Calculated properties

We ran GGA-PBEsol on Al2NiPt (P21) ((010) plane strained biaxially by -0.8%) and found that its longest distance from Pt to its first shell of neighbours is 2.971 Å and its strain normal to the (010) plane is 0.664 %.
We ran LDA on CdPbS2O6 (Pm) (ε_[001] = +3%, uniaxial) and found that its volume is 12.8 Å³ per atom.